DFT results

When La2Y intermetallic (P-3m1) is calculated with r²SCAN, the unscreened Drude plasma energy is 3.31 eV, the smallest principal Drude plasma energy ħω_p is 3.07 eV, the energy of the lowest plasmon mode is 10.47 eV, the −Re(ε)/Im(ε) at a wavelength of 633 nm is 0.40, the solar absorptance at zero transmittance is 36 % and the T_lum (film thickness 10 nm) is 20 %.

We ran r²SCAN on SrSc2Pd9 intermetallic (R-3m) and found that its unscreened Drude plasma energy is 3.21 eV, its smallest principal Drude plasma energy ħω_p is 2.40 eV, its energy of the lowest plasmon mode is 8.45 eV, its −Re(ε)/Im(ε) at a wavelength of 633 nm is 0.32, its solar absorptance at zero transmittance is 38 % and its T_lum (film thickness 10 nm) is 25 %.

When VMo8 intermetallic (I4/mmm) is calculated with r²SCAN, the unscreened Drude plasma energy is 7.62 eV, the smallest principal Drude plasma energy ħω_p is 7.49 eV, the energy of the lowest plasmon mode is 11.21 eV, the −Re(ε)/Im(ε) at a wavelength of 633 nm is 0.03, the solar absorptance at zero transmittance is 34 % and the T_lum (film thickness 10 nm) is 14 %.

When Ba3Ga2SnGe (Imm2) is calculated with r²SCAN, the unscreened Drude plasma energy is 2.09 eV, the smallest principal Drude plasma energy ħω_p is 0.75 eV, the energy of the lowest plasmon mode is 10.38 eV, the interband absorption edge is 0.30 eV, the solar absorptance at zero transmittance is 58 % and the T_lum (film thickness 10 nm) is 27 %.

We ran r²SCAN on Mg2TlIn intermetallic (R-3m) and found that its unscreened Drude plasma energy is 7.82 eV, its smallest principal Drude plasma energy ħω_p is 6.84 eV, its energy of the lowest plasmon mode is 10.98 eV, its −Re(ε)/Im(ε) at a wavelength of 633 nm is 0.76, its solar absorptance at zero transmittance is 21 % and its T_lum (film thickness 10 nm) is 15 %.

We ran r²SCAN on ZrMn6Ge6 (P6/mmm) and found that its unscreened Drude plasma energy is 1.63 eV, its smallest principal Drude plasma energy ħω_p is 1.47 eV, its energy of the lowest plasmon mode is 19.16 eV, its solar absorptance at zero transmittance is 45 %, its T_lum (film thickness 10 nm) is 23 % and its width of the hyperbolic region is 0.00 eV.

When the strontium palladium gold germanide Sr2Pd6AuGe (C2/m) is calculated with r²SCAN, the unscreened Drude plasma energy is 3.67 eV, the smallest principal Drude plasma energy ħω_p is 3.16 eV, the energy of the lowest plasmon mode is 9.00 eV, the solar absorptance at zero transmittance is 46 %, the T_lum (film thickness 10 nm) is 24 % and the width of the hyperbolic region is 0.00 eV.

When the calcium platinum arsenide CaPtAs (I41md) is calculated with r²SCAN, the unscreened Drude plasma energy is 3.82 eV, the smallest principal Drude plasma energy ħω_p is 3.45 eV, the energy of the lowest plasmon mode is 14.30 eV, the solar absorptance at zero transmittance is 52 %, the T_lum (film thickness 10 nm) is 35 % and the width of the hyperbolic region is 0.00 eV.

We ran r²SCAN on Sc6CN2S3 (C2/m) and found that its unscreened Drude plasma energy is 4.13 eV, its smallest principal Drude plasma energy ħω_p is 3.38 eV, its energy of the lowest plasmon mode is 1.52 eV, its width of the transparent region above the plasmon frequency is 0.00 eV, its solar absorptance at zero transmittance is 62 % and its T_lum (film thickness 10 nm) is 65 %.

When Zr2Pt3Au3 intermetallic (R32) is calculated with r²SCAN, the unscreened Drude plasma energy is 3.36 eV, the smallest principal Drude plasma energy ħω_p is 3.15 eV, the energy of the lowest plasmon mode is 11.47 eV, the solar absorptance at zero transmittance is 47 %, the T_lum (film thickness 10 nm) is 21 % and the width of the hyperbolic region is 0.00 eV.

When MgAl5S8 (F-43m) is calculated with r²SCAN, the unscreened Drude plasma energy is 3.12 eV, the energy of the lowest plasmon mode is 1.38 eV, the width of the transparent region above the plasmon frequency is 1.39 eV, the solar absorptance at zero transmittance is 69 %, the T_lum (film thickness 10 nm) is 94 % and the absorptive part ε2 of the interband dielectric function averaged from 800 to 2500 nm is 1.4.

We ran r²SCAN on ScAu2Sn (Cmcm) and found that its unscreened Drude plasma energy is 4.29 eV, its smallest principal Drude plasma energy ħω_p is 3.23 eV, its energy of the lowest plasmon mode is 11.10 eV, its −Re(ε)/Im(ε) at a wavelength of 633 nm is 0.20, its solar absorptance at zero transmittance is 38 % and its T_lum (film thickness 10 nm) is 19 %.